First-principles data

[CAM-B3LYP] Bi2S3 in P21/m, on the lattice of Bi2Se3: calculated energy gap = 4.19 eV [expt.: unstrained Bi2S3 (phase not stated): band gap 1.3 eV (direct, approximate)]
[r2SCAN] Zr2O in P-3m1: volume per atom = 16.1 A^3/atom